Simulation summary

Within r2SCAN+rVV10, C6H18Br2N2Pd (space group C2/m) (remark: doubtful) is found to have an average electron effective mass of 0.73 m0.
Ba1 O12 S4 Sc2 (space group P-1) was studied in mBEEF, where its average electron effective mass equals 1.80 m0.
potassium tetrachloroaurate (space group P2<sub>1</sub>/c) (+1.6% uniaxial strain along [010]) was studied in PBEsol, where its average electron effective mass equals 0.89 m0.
Au1 H2 Li1 S2 (space group Pm) was studied in r2SCAN, where its average electron effective mass equals 0.29 m0.
Br1 Cl2 Cs3 (space group P-6m2) (+0.8% uniaxial strain along [0001]) was studied in LDA, where its average electron effective mass equals 0.53 m0.
Within r2SCAN, H4 Mg1 Na2 (space group I4/mmm) (remark: doubtful) is found to have an average electron effective mass of 0.59 m0.
Ag4 B2 Ga1 S8 Sc1 (space group C2) was studied in r2SCAN (remark: doubtful), where its average electron effective mass equals 1.68 m0.
Within PBEsol, Br2 Cl4 Te1 Tl2 (space group I4/mmm) is found to have an average electron effective mass of 0.44 m0.
Ag1 Au1 S1 (space group P1) (P1 order with 62% unlike pairs) was studied in r2SCAN+D3(BJ), where its average electron effective mass equals 0.29 m0.
Within r2SCAN, ordered Cd<sub>0.2</sub>Zn<sub>0.8</sub>Se<sub>0.8</sub>Te<sub>0.2</sub> (space group R3m) (remark: doubtful: the gap is so narrow that the bands may be inverted) is found to have an average electron effective mass of 0.09 m0.
alpha-magnesium sesquicarbide (+1% biaxial strain in the (001) plane) was studied in LMBJ, where its average electron effective mass equals 0.52 m0.
C2 P2 Te3 (space group Pnma) was studied in LDA, where its average electron effective mass equals 0.43 m0.
Cd2Zn4SeTe5 (space group P3m1) was studied in PBEsol (remark: doubtful: the gap is so narrow that the bands may be inverted), where its average electron effective mass equals 0.06 m0.
Within r2SCAN+D3(BJ)-ATM, thiourea (CH<sub>4</sub>N<sub>2</sub>S) phase VI (at 4 GPa) is found to have an average electron effective mass of 1.63 m0.
Within HSE06, ordered AlP<sub>0.25</sub>As<sub>0.25</sub>Sb<sub>0.5</sub> (space group Cm) is found to have an average electron effective mass of 0.34 m0.
Within MS2, Pt1 S4 Sn1 (space group C2/m) is found to have an average electron effective mass of 0.64 m0.
Within PBEsol, ordered Mg<sub>0.6</sub>Hg<sub>0.4</sub>Se (space group I-4m2) (+0.75% biaxial strain in the (001) plane) is found to have an average electron effective mass of 0.09 m0.
Mg7 S6 Se2 Sn1 (space group P3m1) was studied in r2SCAN+rVV10, where its average electron effective mass equals 1.11 m0.
C<sub>8</sub>H<sub>8</sub>OS<sub>2</sub> (space group P-1) was studied in HISS (remark: doubtful: the cell may not be fully relaxed), where its average electron effective mass equals 3.70 m0.
Within PBEsol, Ga4B3N6P (space group R3m) (remark: doubtful) is found to have an average electron effective mass of 0.57 m0.
C<sub>6</sub>H<sub>8</sub>Br<sub>4</sub>Hg<sub>2</sub>N<sub>2</sub> (space group P-1) was studied in HSE06+D3(BJ), where its average electron effective mass equals 1.28 m0.
post-aragonite CaCO3 (space group Pmmn) was studied in LAK (remark: doubtful), where its average electron effective mass equals 1.96 m0.
Within r2SCAN+D3(BJ), tantalum pentafluoride (space group P4/n) is found to have an average electron effective mass of 2.36 m0.
andalusite (Al<sub>2</sub>SiO<sub>5</sub>) (+1.8% shear strain between [100] and [001]) was studied in optPBE-vdW (remark: doubtful: the differences between the cells may be largely numerical noise or rounding), where its average electron effective mass equals 0.47 m0.